Computed values

SrCaCo4Ga2B2 [C2] / HSE06 / theoretical band gap: 0.36 eV
tetragonal Al<sub>2</sub>CuLiSe<sub>4</sub> [I-42m, no. 121] / RS-DDH / theoretical widest gap near the Fermi level: 2.658 eV / theoretical gap between filled and empty levels: 2.658 eV
perovskite Ti₃AlC, Bi incorporated on the Al sublattice, 1-in-8 replacement / PBEsol / density of states within about 0.4 eV of the Fermi level: 0.744 states/eV per atom
monoclinic InFe<sub>4</sub>Zr<sub>3</sub> [C2/m, no. 12] / r2SCAN / volume: 15.4 Å³ per atom